1. Al3Ru4Ti(001) slab (I4/mmm, no. 139), 2 Al termination above 2 Ru and, on the other side, 2 Ru termination above TiAl: r²SCAN average surface energy 2.72 J/m2, average isotropic surface stress (positive = tensile) 0.9 N/m
2. alpha-Al2O3 (R-3c, no. 167), Ga substituting for Al paired with Cl substituting for O: HSE E(2+/1+) - E_VBM 0.03 eV, E_CBM - E(2+/1+) 8.08 eV, E(1+/1-) - E_VBM 6.61 eV, E_CBM - E(1+/1-) 1.49 eV
3. Al3CoLu2(10-11) slab (P63/mmc, no. 194), a half layer of Lu termination above Al: r²SCAN work function 4.06 eV
4. MgMoN2(10-10) slab (P63/mmc, no. 194), Mo (out of MoN2) termination above 2 N (out of MoN2) and 2 Mg, from the bulk band edges: r²SCAN valence band maximum below the vacuum level 3.02 eV
5. Fe5O8(111) slab (C2/m, no. 12), O termination above Fe2O2, O and Fe: r²SCAN Fe magnetic moment (topmost sites, within atomic spheres) 3.51 μ_B
6. CuNi3(0001) slab (R-3m, no. 166), Ni termination above Ni and Ni: r²SCAN work function 4.85 eV
7. La2OSn2Y2(001) slab (I4/mmm, no. 139), La termination above Sn: r²SCAN specific surface energy 0.69 J/m2
8. BaMg3N4Ti (Cm, no. 8), hole trapped by its own lattice distortion: r²SCAN self-trapping energy 0.18 eV, E_t − E_v 0.70 eV, structural distortion energy ΔE_dist 0.52 eV